| Formula | System | Method | Remark | Result |
|---|---|---|---|---|
| SiH-covered Mo/Si-terminated tetragonal MoSi2(110) | surface cell area 1.25 nm² | rev-vdW-DF2 | not checked against measurements | integral formation energy per adsorbate at 13.6 nm⁻², SiH4(g)/H2(g) references -0.34 eV; integral formation energy per adsorbate at 16.8 nm⁻², SiH4(g)/H2(g) references 0.07 eV |
| CHC adlayer on the Mo(111) surface | surface cell area 1.2 nm² | r2SCAN+rVV10//rev-vdW-DF2 | - | integral formation energy per adsorbate at 0.8 nm⁻², CH4(g)/H2(g) references 1.42 eV; integral formation energy per adsorbate at 2.5 nm⁻², CH4(g)/H2(g) references 1.25 eV; integral formation energy per adsorbate at 5.0 nm⁻², CH4(g)/H2(g) references 1.35 eV; integral formation energy per adsorbate at 5.8 nm⁻², CH4(g)/H2(g) references 1.36 eV; integral formation energy per adsorbate at 6.7 nm⁻², CH4(g)/H2(g) references 1.67 eV; integral formation energy per adsorbate at 7.5 nm⁻², CH4(g)/H2(g) references 1.94 eV |
| CH3O overlayer on C54 TiSi2(131) (mixed Si/Ti termination, a < b < c) | surface cell area 1.11 nm² | rev-vdW-DF2 | not checked against measurements; at best metastable in rev-vdW-DF2 | integral formation energy per adsorbate at 11.8 nm⁻² coverage, vs. CH4(g), H2O(g) and H2(g) 0.55 eV |
| Ru(10-15) with an adsorbed Me-amd layer | 1.69 nm² cell, Me-amd: N,N'-dimethylacetamidinate | r2SCAN+rVV10//rev-vdW-DF2 | not checked against measurements | integral formation energy per adsorbate at 0.6 nm⁻² coverage, vs. CH4(g), NH3(g) and H2(g) 2.23 eV; integral formation energy per adsorbate at 1.2 nm⁻² coverage, vs. CH4(g), NH3(g) and H2(g) 2.47 eV; integral formation energy per adsorbate at 1.8 nm⁻² coverage, vs. CH4(g), NH3(g) and H2(g) 2.58 eV; integral formation energy per adsorbate at 2.4 nm⁻² coverage, vs. CH4(g), NH3(g) and H2(g) 2.70 eV; integral formation energy per adsorbate at 3.0 nm⁻² coverage, vs. CH4(g), NH3(g) and H2(g) 2.84 eV; integral formation energy per adsorbate at 3.5 nm⁻² coverage, vs. CH4(g), NH3(g) and H2(g) 3.04 eV |